First-principles data

Crystal & Case & Functional & Remark & Energy of the transition state relative to the gas-phase reactant [eV] \\
\hline
reaction Ru(EtCp)(dmpd)* → Ru(EtCp)* + dmpd* on Ru(0001) precovered with 10.1 H per nm² & 1.59 nm² cell, dmpd: 2,4-dimethylpentadienyl & rev-vdW-DF2 & this method missed its lab check on clean surfaces' barriers; the search may have missed a lower arrangement of the layer; any barrier to entering the layer is left out; only an estimate, as no saddle converged; further bonds break past the saddle & -0.63 \\